Simulation summary

Compound & Symmetry & Theory & avg. spin mag. moment per Cr (own + induced) [Bohr magnetons] \\
\hline
Ca$_2$Cr(PO$_4$)$_2$·2H$_2$O & P-1, #2 & r2SCAN+U & 4 \\